Task: estimate the r2SCAN+SOC result for Co2NiZnN [P4/mmm, no. 123].
Answer: mean density of states in a window of roughly ±0.2 eV centred on EF 0.446 states/eV per atom, largest atomic spin magnetic moment 1.419 μ_B and maximum absolute m_orb over all atomic sites 0.019 μ_B

Task: estimate the PBEsol result for W3Al2Si4 [C2].
Answer: mean density of states in a window of roughly ±0.2 eV centred on EF 0.421 states/eV per atom, Voigt–Reuss–Hill shear modulus 150.7 GPa, E_VRH 365.8 GPa, Voigt-Reuss-Hill Poisson ratio ν_VRH 0.214, longitudinal acoustic velocity (polycrystalline average) 6.575 km s⁻¹ and transverse wave speed cT in a polycrystalline solid 3.967 km s⁻¹

Task: estimate the PBEsol result for IrSi2 [Fm-3m].
Answer: mean density of states in a window of roughly ±0.2 eV centred on EF 0.333 states/eV per atom, average Fermi velocity 7.878 10⁵ m/s, free-carrier plasma energy averaged over all directions 6.372 eV and direction-averaged resistivity scaling figure of merit (ρ0λ) 10.46 10⁻¹⁶ Ω m²

Task: estimate the r2SCAN result for Ti2NbN3 [Immm, no. 71].
Answer: mean density of states in a window of roughly ±0.2 eV centred on EF 0.405 states/eV per atom, free-carrier plasma energy averaged over all directions 7.444 eV and direction-averaged resistivity scaling figure of merit (ρ0λ) 6.498 10⁻¹⁶ Ω m²

Q: What does SCAN+rVV10 give for Nb2Ti3Mn [R-3m, no. 166]?
A: The mean density of states in a window of roughly ±0.2 eV centred on EF is 0.762 states/eV per atom.

Q: What does TM give for molybdenum phosphide [Cmcm, no. 63] (constrained to the CrP lattice)?
A: The mean density of states in a window of roughly ±0.2 eV centred on EF is 0.472 states/eV per atom and the average Fermi velocity is 5.968 10⁵ m/s.

Task: estimate the PBEsol result for RuNi2Cu [P-6m2, no. 187] (-1.5% [1-100] uniaxial strain).
Answer: mean density of states in a window of roughly ±0.2 eV centred on EF 1.091 states/eV per atom, average Fermi velocity 3.155 10⁵ m/s, free-carrier plasma energy averaged over all directions 6.053 eV, direction-averaged resistivity scaling figure of merit (ρ0λ) 6.287 10⁻¹⁶ Ω m², total energy per atom referenced to zero strain 2.068 meV/atom and tension-positive uniaxial stress -3.991 GPa

Q: What does r2SCAN+rVV10 give for Mo3Ni [Pm-3n, no. 223]?
A: The mean density of states in a window of roughly ±0.2 eV centred on EF is 1.043 states/eV per atom.